DFT results

[DFT (PBE)] TiNiSi₂ (space group P4/mmm), -1.5% (110) biaxial strain: DOS within ~0.2 eV of E_F = 0.462 states/eV per atom, average v_F = 4.152 10⁵ m/s
[CHGNet 0.3.0 (machine-learned potential)] spinel NiCo₂S₄, -0.75% (001) biaxial strain: cell volume per atom = 14 Å3/atom
[DFT-LDA] In6GaPAs6 (space group Imm2), +3.6% shear strain between [010] and [001]: strain energy per atom = 4.222 meV/atom, tangential stress = 1.426 GPa
[HSE06@PBE] SiC (space group P3m1): theoretical minimum direct band gap = 3.900 eV [measured: SiC (cubic, F-43m): smallest direct gap 6.0 eV (300 K)]
[DFT (PBE)] LiInSn₂O₆ (space group Pmm2): effective mass of electrons = 0.22 m_e
[rev-vdW-DF2] ordered Hf₀.₄Zr₀.₆S₁.₄Se₀.₆ (space group P3m1), +1.5% (0001) biaxial strain: unit-cell edge length a = 3.728 angstrom, c lattice constant = 29.39 angstrom, D_calc = 5.127 g/cm^3, average nearest-neighbour interatomic distance = 2.594 angstrom, shortest bond length from Se to its first coordination sphere = 2.687 angstrom, maximum first-shell Se–neighbour separation r_max = 2.705 angstrom
[rev-vdW-DF2] ordered WS₁.₅Te₀.₅ (space group P3m1), uniaxial strain ε = -1% along [11̄00]: directionally averaged hole effective mass (harmonic mean) = 0.893 m_e, strain energy per atom = 1.343 meV/atom, longitudinal stress in uniaxial tension (+) or compression (−) = -2.111 GPa
[PET-OMAD-S (machine-learned potential)] ordered ZnS₀.₅Te₀.₅ (space group P3m1): cell volume per atom = 23 Å3/atom